Computed values

crystal & space group & system & method & remark & result \\
\hline
wurtzite AlN & P63mc & Be on Al's site next to a vacancy of N, net spin 0 μB at charge 0 and 1 μB at charge -1 & r2SCAN & such barriers missed their lab check, and real ones can be far lower & classical barrier to electron trapping by the defect in charge state 0, from configuration-coordinate curves 0.04 eV; activation barrier for capture of an electron at charge 0, Marcus model 0.04 eV \\
β-Si3N4 & - & vacancy–Ti complex (V_N–Ti_Si), nitrogen site having 3 silicon neighbours, mean distance 1.73 Å, excess of spin-up over spin-down worth 0 μB at charge +1 and 1 μB at charge 0 & HISS & such barriers missed their lab check, and real ones can be far lower & classical thermal barrier for hole capture from the 1D configuration-coordinate model, starting charge state 0 0.57 eV; Marcus barrier for valence-band hole capture by the 0 charge state 0.53 eV \\
InGaZnO4 & P2/m & Al on Zn's site next to interstitial O, with its cations ordered, net spin 0 μB at charge +1 and 1 μB at charge 0, in a metastable form at charge +1 & DD-r2SCAN & a lower electronic state was found; one charge is never the lowest (negative U); such barriers missed their lab check, and real ones can be far lower & classical thermal barrier for hole capture from the 1D configuration-coordinate model, starting charge state 0 0.03 eV \\
diamond cubic Si & Fd-3m & In on Si's site next to interstitial Fe, net spin 4 μB at charge +1 and 3 μB at charge 0 & r2SCAN & one charge would lose its carrier to a band; from an extrapolated curve; such barriers missed their lab check, and real ones can be far lower & classical barrier to electron trapping by the defect in charge state +1, from configuration-coordinate curves 1.75 eV; Marcus barrier for valence-band hole capture by the 0 charge state 0.07 eV \\
diamond-cubic Ge & - & O–vacancy complex (O_i–V_Ge), net magnetization 0 μB (q = 0), 1 μB (q = -1) & DD-r2SCAN & from an extrapolated curve; such barriers missed their lab check, and real ones can be far lower & classical barrier to electron trapping by the defect in charge state 0, from configuration-coordinate curves 0.38 eV; classical thermal barrier for hole capture from the 1D configuration-coordinate model, starting charge state -1 0.09 eV \\
ferroelectric orthorhombic HfO2 & - & substitutional N on the O site, at the O site with 4 Hf neighbors (average distance 2.18 Å), spin moment 1 μB in the 0 charge state and 0 μB in the -1 charge state, with the 0 charge state in a metastable structure & DD-r2SCAN & such barriers missed their lab check, and real ones can be far lower & classical barrier to electron trapping by the defect in charge state 0, from configuration-coordinate curves 2.33 eV; activation barrier for capture of an electron at charge 0, Marcus model 2.43 eV; Marcus barrier for valence-band hole capture by the -1 charge state 0.12 eV \\
4H-SiC & #186 & Mg–B complex (Mg_Si–B_C), on the quasi-cubic site of C and the quasi-cubic site of Si, net spin 1 μB at charge -2 and 0 μB at charge -3 & HSE06 & the pair isn't bound at some charges; such barriers missed their lab check, and real ones can be far lower & classical barrier to electron trapping by the defect in charge state -2, from configuration-coordinate curves 0.05 eV; activation barrier for capture of an electron at charge -2, Marcus model 0.05 eV \\
tetragonal SrTiO3 & I4/mcm & Co on Ti's site, net spin 4 μB at charge -1 and 3 μB at charge -2 & HSE06 & a real capture probably passes through an excited state; depends on the cell's size; may include a distortion of the host itself; such barriers missed their lab check, and real ones can be far lower & classical barrier to electron trapping by the defect in charge state -1, from configuration-coordinate curves 0.09 eV; activation barrier for capture of an electron at charge -1, Marcus model 0.11 eV; Marcus barrier for valence-band hole capture by the -2 charge state 0.16 eV \\
ordered Hf0.5Zr0.5O2 & #7 & vacancy–Mg complex (V_O–Mg_Hf), O site, CN = 2 Hf + 1 Zr, ⟨d⟩ = 2.11 Å, M = 0 μB (q = +2) and 1 μB (q = +1) & HSE06 & one charge is never the lowest (negative U); one vibration describes it poorly; from an extrapolated curve; such barriers missed their lab check, and real ones can be far lower & classical barrier to electron trapping by the defect in charge state +2, from configuration-coordinate curves 0.00 eV; activation barrier for capture of an electron at charge +2, Marcus model 0.04 eV \\
MgO & Fm-3m & Ge on Mg's site, net spin 0 μB at charge +2 and 1 μB at charge +1 & r2SCAN & one charge is never the lowest (negative U); from an extrapolated curve; such barriers missed their lab check, and real ones can be far lower & classical barrier to electron trapping by the defect in charge state +2, from configuration-coordinate curves 0.01 eV; activation barrier for capture of an electron at charge +2, Marcus model 0.00 eV; Marcus barrier for valence-band hole capture by the +1 charge state 0.38 eV \\
wurtzite GaN & P63mc & O on N's site next to interstitial H, net spin 0 μB at charge +2 and 1 μB at charge +1, in a metastable form at charge +2 & DD-r2SCAN & one charge is never the lowest (negative U); the pair isn't bound at some charges; such barriers missed their lab check, and real ones can be far lower & classical thermal barrier for hole capture from the 1D configuration-coordinate model, starting charge state +1 1.40 eV \\
anatase TiO2 & I41/amd & N on O's site, net spin 1 μB at charge +2 and 0 μB at charge +1, in a metastable form at charge +1 & HSE06 & one charge is never the lowest (negative U); it has rearranged away from the named sites; a lower electronic state was found; one vibration describes it poorly; such barriers missed their lab check, and real ones can be far lower & classical barrier to electron trapping by the defect in charge state +2, from configuration-coordinate curves 0.07 eV; activation barrier for capture of an electron at charge +2, Marcus model 0.05 eV \\